First-principles data

ordered Sn0.5Ge0.3Si0.2 (Cm) / PBE / cell length a: 14.38 Å / unit-cell parameter b: 4.347 Å / unit-cell edge length c: 10.63 Å / crystallographic density Dx: 4.970 g/cc / mean distance to the closest neighbouring atom: 2.594 Å / β (conventional cell): 119.3 degrees
Nb3HfO8 (Immm), (010) in-plane biaxial strain of +3.6%, no out-of-plane cell relaxation / r2SCAN / D(E) averaged from about 0.4 eV below to about 0.4 eV above EF: 0.455 states/eV per atom / ΔE vs. the undeformed cell: 53.88 meV per atom / mean in-plane stress σ∥ (positive = tensile): 18.72 GPa